Computed values

monoclinic RbLa2NbO6 (C2/m, no. 12) by r²SCAN -> rms displacement along one axis at 0 K (Rb) 0.046 Å, rms displacement along one axis at 0 K (La) 0.033 Å, rms displacement along one axis at 0 K (Nb) 0.033 Å, rms displacement along one axis at 0 K (O) 0.059 Å
orthorhombic aluminum orthotantalate (Pnc2, no. 30) by r²SCAN -> rms displacement along one axis at 0 K (Al) 0.045 Å, rms displacement along one axis at 0 K (Ta) 0.026 Å, rms displacement along one axis at 0 K (O) 0.051 Å
tetragonal NiGe3P4 (I-42m, no. 121) by r²SCAN -> rms displacement along one axis at 0 K (Ni) 0.041 Å, rms displacement along one axis at 0 K (Ge) 0.040 Å, rms displacement along one axis at 0 K (P) 0.046 Å
trigonal HfZr2Se6 (P-3m1, no. 164) by r2SCAN+rVV10 -> rms displacement along one axis at 0 K (Hf) 0.034 Å, rms displacement along one axis at 0 K (Zr) 0.041 Å, rms displacement along one axis at 0 K (Se) 0.040 Å
Ba2PtH6 (Cmce) by r²SCAN -> rms displacement along one axis at 0 K (Ba) 0.040 Å, rms displacement along one axis at 0 K (Pt) 0.039 Å, rms displacement along one axis at 0 K (H) 0.148 Å
tetragonal YAgCr2O8 (I-4, no. 82) by r²SCAN -> rms displacement along one axis at 0 K (Ag) 0.044 Å, rms displacement along one axis at 0 K (Y) 0.038 Å, rms displacement along one axis at 0 K (Cr) 0.039 Å, rms displacement along one axis at 0 K (O) 0.061 Å
ScAlCr2O6 (R3) by r2SCAN+U -> rms displacement along one axis at 0 K (Sc) 0.039 Å, rms displacement along one axis at 0 K (Al) 0.043 Å, rms displacement along one axis at 0 K (Cr) 0.035 Å, rms displacement along one axis at 0 K (O) 0.050 Å
Ba2YInSe5 (Cmc21) by r2SCAN+rVV10 -> rms displacement along one axis at 0 K (Ba) 0.041 Å, rms displacement along one axis at 0 K (Y) 0.041 Å, rms displacement along one axis at 0 K (In) 0.042 Å, rms displacement along one axis at 0 K (Se) 0.045 Å